Computed values

Calculations on NaCl-type ScO with DFT-r2SCAN yield a formation energy of -3.1 eV per atom.